According to HSE06-D3(BJ)//r²SCAN+rVV10, Mo(CO)6 adsorbed on a full inhibitor layer of 1,2,4-triazole (bound by triazole + OH* → C2H2N3* + H2O; 3.4 per nm²), less one molecule per cell, on a-SiO2 (4.1 OH/nm²) (supercell area of 1.45 nm²) (remark: not checked against measurements; one patch of a glass that a learned potential made; the slab has a lower form) has an E_ads of the molecule (negative = bound) of -0.73 eV.
According to r²SCAN+rVV10, tetrakis(dimethylamido)hafnium adsorbed on a full inhibitor layer of trimethoxy(propyl)silane (bound by Si(nPr)(OMe)3 → SiC6H15O3* + ½ H2; 1.9 per nm²) on bare Ru(0001) surface (supercell area of 1.57 nm²) (remark: not checked against measurements) has an E_ads of the molecule (negative = bound) of -0.79 eV.
According to r²SCAN+rVV10, (2,4-dimethylpentadienyl)(ethylcyclopentadienyl)ruthenium adsorbed on a full inhibitor layer of butanal (bound by butanal → C4H8O*; 0.9 per nm²) on a-Si3N4 with 4.3 NH2/nm² and 4.3 NH/nm² (supercell area of 1.16 nm²) (remark: not checked against measurements; crowded by its periodic images; one patch of a glass that a learned potential made; the slab has a lower form) has an E_ads of the molecule (negative = bound) of -1.04 eV.
At the optB88-vdW//r²SCAN+rVV10 level, MoO2Cl2 adsorbed on a full inhibitor layer of 3-hexyne (bound by hexyne → C6H9* + ½ H2; 2.7 per nm²), less one molecule per cell, on bare Cu(111) (1.48 nm² cell) (remark: not checked against measurements) shows an E_ads of the molecule (negative = bound) of -1.34 eV.
At the optB88-vdW//r²SCAN+rVV10 level, H2 adsorbed on a full inhibitor layer of benzotriazole (bound by benzotriazole + OH* → C6H4N3* + H2O; 3.6 per nm²) on a-Al2O3 (7.2 OH/nm²) (supercell area of 1.11 nm²) (remark: r2SCAN+rVV10 missed its lab check on layers' densities and losses; includes a surface proton's move; one patch of a glass that a learned potential made; the slab has a lower form) shows an E_ads of the molecule (negative = bound) of -0.19 eV.
According to rev-vdW-DF2//r²SCAN+rVV10, HfCl4 adsorbed on a full inhibitor layer of 3-hexyne (bound by hexyne → C6H9* + ½ H2; 3.4 per nm²) on bare W(110) (1.48 nm² cell) (remark: not checked against measurements) has an E_ads of the molecule (negative = bound) of -0.40 eV.
According to optB88-vdW//r²SCAN+rVV10, MoCl5 adsorbed on a full inhibitor layer of butanethiol (bound by BuSH → C4H9S* + ½ H2; 5.6 per nm²), less one molecule per cell, on bare TiN(100) (1.78 nm² cell) (remark: not checked against measurements; the adsorbed precursor is ionized, so this holds only at about one per cell; the reference layer relaxed to a lower form) has an E_ads of the molecule (negative = bound) of -1.15 eV.
At the rev-vdW-DF2//r²SCAN+rVV10 level, HfCl4 adsorbed on a full inhibitor layer of acetic acid (bound by AcOH + OH* → C2H3O2* + H2O; 6.7 per nm²) on amorphous HfO2 with 6.7 OH per nm² (1.19 nm² cell) (remark: not checked against measurements; one patch of a glass that a learned potential made) shows an E_ads of the molecule (negative = bound) of -1.36 eV.